Simulation summary

Calculations on the band of the symmetric Si-Cl stretch of Cl bonded to Si (mixed with the motion of the slab's own bonds; skeletal bend at Si bonded to three Cl and O; one mode per cell) at the reacting site after the step O-H* + SiCl4 → O-SiCl3* + HCl on hydroxylated α-Al2O3(0001), with 15.3 bridging OH per nm² (1.4 nm² cell) with GGA-PBEsol (remark: such values missed their lab check in r2SCAN+rVV10; the product may have lower forms; less sure, as it couples to atoms that were held) yield an ω_harm of 428 cm^-1. Calculations on a C–C defect pair (C_N–C_Si) in beta-trisilicon tetranitride (charge 0, Cs symmetry, local vibrational mode: the 3rd highest of 3, in a phonon gap) with RPBE at r2SCAN's lattice (remark: its lab check passed, but had no case like this; may lie within the host's longitudinal optical band) yield a harmonic vibrational wavenumber of 754 cm^-1.